Calculated properties

Q: What does rev-vdW-DF2//PBE0-D3(BJ) give for the gas-phase reaction Al(CH3CH(CH2)CH3)2Cp → AlH(CH3CH(CH2)CH3)Cp + CH3C(CH2)CH3 (remark: the same calculation in ωB97M-V missed its lab check)?
A: The reaction enthalpy at 298 K is 91.9 kJ/mol.

Q: What does ωB97M(2)//PBE0-D3(BJ) give for the gas-phase reaction Ti(NEt2)4 + HF → TiF(NEt2)3 + HNEt2 (remark: not checked against measurements)?
A: The reaction enthalpy at 298 K is -123.9 kJ/mol.

Q: What does ωB97M-V//PBE0-D3(BJ) give for the gas-phase reaction MoHCp(CO)3 → MoH(CO)3 + Cp (remark: not checked against measurements)?
A: The reaction enthalpy at 298 K is 495.3 kJ/mol.

Q: What does r2SCAN-D4//PBE0-D3(BJ) give for the gas-phase reaction Ni(CH2CHCH2)Cp → Ni + cyclo[CH(CH2CHCH2)CHCHCHCH] (remark: not checked against measurements; a ground state's spin is unsure)?
A: The reaction enthalpy at 298 K is 420.4 kJ/mol.

Task: estimate the ωB97M-V//PBE0-D3(BJ) result for the gas-phase reaction CH3CHCHC(CH3)O → CH3C(O)CHCHCH2 + H (remark: not checked against measurements).
Answer: reaction enthalpy at 298 K 352.6 kJ/mol

Q: What does PW6B95-D3(BJ)//ωB97X-D3(BJ) give for the reaction of MoF$_{6}$ with HI to form MoF$_{5}$I and HF in the gas phase (remark: the same calculation in ωB97M-V missed its lab check on transition metals' reaction enthalpies)?
A: The reaction enthalpy at 298 K is 27.9 kJ/mol.

Task: estimate the ωB97M-V//ωB97X-D3(BJ) result for the gas-phase oxygen atom transfer reaction WOF$_{4}$ + CO → WF$_{4}$ + CO$_{2}$ (remark: this method missed its lab check on transition metals' reaction enthalpies).
Answer: reaction enthalpy at 298 K 134.6 kJ/mol, Gibbs energy of reaction at 100 °C and 1 bar 131.8 kJ/mol, Gibbs energy of reaction at 200 °C and 1 bar 131.4 kJ/mol, Gibbs energy of reaction at 300 °C and 1 bar 131.1 kJ/mol and Gibbs energy of reaction at 400 °C and 1 bar 130.8 kJ/mol

Q: What does PBE0-D3(BJ) give for the gas-phase reaction TiF3 → TiF2 + F?
A: The reaction enthalpy at 298 K is 601.4 kJ/mol and the reaction entropy at 298 K and 1 bar is 137 J/(mol K).

Q: What does ωB97M(2)//PBE0-D3(BJ) give for the gas-phase reaction IrBr3 + SiH4 → IrHBr2 + SiH3Br (remark: not checked against measurements; a ground state's spin is unsure)?
A: The reaction enthalpy at 298 K is -70.0 kJ/mol.

Task: estimate the r2SCAN-D4//PBE0-D3(BJ) result for the gas-phase reaction CoCp2 + NH3 → CoCp(NH2) + CpH (remark: not checked against measurements; a ground state's spin is unsure).
Answer: reaction enthalpy at 298 K 158.5 kJ/mol

Task: estimate the r2SCAN-D4//ωB97X-D3(BJ) result for the gas-phase reaction HfCpCl3 + cyclo[OSiH2OSiH2OSiH2] → Hf(OSiH2OSiH2OSiH2Cl)CpCl2 (second reactant: a molecular model of a siloxane ring of three Si; surface modeled: silica) (remark: not checked against measurements).
Answer: reaction enthalpy at 298 K -16.3 kJ/mol

Q: What does ωB97M-V//PBE0-D3(BJ) give for the gas-phase reaction Ru(tBu-amd)2(CO)2 + NH3 → Ru(NH2)(tBu-amd)(CO)2 + HtBu-amd (tBu-amd: N,N'-di-tert-butylacetamidinato) (remark: not checked against measurements)?
A: The reaction enthalpy at 298 K is 134.1 kJ/mol, the Gibbs energy of reaction at 298 K and 1 bar is 109 kJ/mol, the Gibbs energy of reaction at 500 K and 1 bar is 91 kJ/mol and the Gibbs energy of reaction at 700 K and 1 bar is 74 kJ/mol.

Q: What does r2SCAN-D4//PBE0-D3(BJ) give for the gas-phase reaction Si(vinyl)(NMe2)3 → SiH(NMe2)3 + C2H2 (remark: not checked against measurements)?
A: The reaction enthalpy at 298 K is 195.0 kJ/mol.

Task: estimate the CCSD(T)//ωB97X-D3(BJ) result for the gas-phase formation of WO$_{2}$(C$_{2}$H$_{5}$)Cl and Zn(C$_{2}$H$_{5}$)Cl from WO$_{2}$Cl$_{2}$ and Zn(C$_{2}$H$_{5}$)$_{2}$ via ligand exchange (remark: not checked against measurements).
Answer: reaction enthalpy at 298 K -51.5 kJ/mol

Task: estimate the ωB97M-V//PBE0-D3(BJ) result for the gas-phase reaction InMe2(NHiPr) → InMe2(NH2) + propene (remark: not checked against measurements).
Answer: reaction enthalpy at 298 K 63.0 kJ/mol, Gibbs energy of reaction at 298 K and 1 bar 9 kJ/mol, Gibbs energy of reaction at 500 K and 1 bar -30 kJ/mol and Gibbs energy of reaction at 700 K and 1 bar -69 kJ/mol

Task: estimate the CCSD(T)//PBE0-D3(BJ) result for the gas-phase reaction AlHBr2 → AlBr + HBr (remark: the same calculation in ωB97M-V missed its lab check).
Answer: reaction enthalpy at 298 K 210.1 kJ/mol

Task: estimate the PBE0-D3(BJ) result for the gas-phase reaction SiMe3(NMe2) + H2O → SiMe3(OH) + HNMe2 (remark: not checked against measurements).
Answer: reaction enthalpy at 298 K -42.0 kJ/mol and reaction entropy at 298 K and 1 bar 22 J/(mol K)

Task: estimate the r2SCAN-D4//PBE0-D3(BJ) result for the gas-phase reaction InMe2(OiPr) → InMe2(OH) + propene (remark: not checked against measurements).
Answer: reaction enthalpy at 298 K 63.1 kJ/mol

Q: What does PBE0-D3(BJ) give for the gas-phase reaction Ta(NtBu)(NMe2)3 + H2O → Ta(NtBu)(NMe2)2(OH) + HNMe2 (remark: not checked against measurements)?
A: The reaction enthalpy at 298 K is -44.0 kJ/mol and the reaction entropy at 298 K and 1 bar is 34 J/(mol K).

Task: estimate the CCSD(T)//PBE0-D3(BJ) result for the gas-phase reaction cyclo[C(O)CH2CHCHCHCHCHCH] → cyclo[C(O)CHCHCHCHCHCHCH] + H (remark: a species has a lower, rearranged form).
Answer: reaction enthalpy at 298 K 368.1 kJ/mol

Q: What does PBE0-D3(BJ) give for the gas-phase reaction Ge(OEt)4 + NH3 → Ge(NH2)(OEt)3 + EtOH (remark: not checked against measurements)?
A: The reaction enthalpy at 298 K is 23.7 kJ/mol and the reaction entropy at 298 K and 1 bar is 36 J/(mol K).

Q: What does PW6B95-D3(BJ)//ωB97X-D3(BJ) give for the gas-phase formation of TiF$_{3}$I and SiH$_{2}$FI from TiF$_{4}$ and SiH$_{2}$I$_{2}$ via ligand exchange (remark: not checked against measurements)?
A: The reaction enthalpy at 298 K is -13.8 kJ/mol.

Task: estimate the RPBE//PBE0-D3(BJ) result for the gas-phase reaction Zr(N(CH3)2)4 → Zr(N(CH3)2)3 + N(CH3)2 (remark: not checked against measurements).
Answer: reaction enthalpy at 298 K 303.4 kJ/mol

Q: What does r2SCAN+rVV10//PBE0-D3(BJ) give for the gas-phase reaction Ni(tmeda)Cl2 → NiCl2 + tmeda (tmeda: tetramethylethylenediamine) (remark: not checked against measurements)?
A: The reaction enthalpy at 298 K is 228.8 kJ/mol.